{"compound": "AsGaIn≡As• centre near the interface of Al₂O₃ on As-terminated In₀.₅Ga₀.₅As(001)", "system": "1.3 Å into the In0.5Ga0.5As from interface 1, the upper As-terminated (001) face of In0.5Ga0.5As against Al2O3, total charge 0, reaction: As-H + NH3 → As-NH2 + H2", "method": "DFT (r2SCAN)", "remark": "one path at one site in one model; may include a change elsewhere in the stack; not checked against measurements", "initial-state energy relative to the isolated neutral passivated site and gas-phase NH₃ [eV]": -0.71, "energy of the activated complex (ref. charge-neutral passivated site alone and free NH₃) [eV]": 1.37, "energy of the final configuration relative to an isolated uncharged passivated centre and one NH₃ molecule in vacuum [eV]": 0.40}
{"compound": "Si dangling-bond centre with three Si neighbours near the interface of SiO₂ and Si₀.₇₅Ge₀.₂₅(001) strained to Si", "system": "0.8 Å into the Si0.75Ge0.25 from interface 2, total charge 0, reaction: Si-H + NH3 → Si-NH2 + H2", "method": "DFT (r2SCAN)", "remark": "one path at one site in one model; not checked against measurements", "initial-state energy relative to the isolated neutral passivated site and gas-phase NH₃ [eV]": 0.56, "energy of the activated complex (ref. charge-neutral passivated site alone and free NH₃) [eV]": 1.59, "energy of the final configuration relative to an isolated uncharged passivated centre and one NH₃ molecule in vacuum [eV]": 0.64}